First-principles data

At the HSE06 hybrid DFT level, a 2D form of WMoSe4 (+1.5% uniaxial strain along the shortest lattice vector) shows a computed VBM–CBM gap of 2.06 eV.